Computed values

r²SCAN ΔSCF on r²SCAN+rVV10 geometries run on dried amorphous SiO2 surface with strained, exposed Si and a free OH density of 1.4 nm⁻², C atom (bonded to 3 H and S) of intact adsorbed MeSO3H, coverage = 0.69/nm2 (remark: not checked against measurements; one small patch, and a learned potential made the glass; the surface is metastable, as it has a lower form; at best metastable, as a reacted form is lower) finished: C 1s core-level shift relative to C bonded to 3 H and S in gas-phase MeSO3H = 0.09 eV, initial-state part of the C 1s shift (relative to C bonded to 3 H and S in gaseous MeSO3H) = 0.98 eV, final-state (screening) part of the C 1s shift (relative to C bonded to 3 H and S in gaseous MeSO3H) = -0.89 eV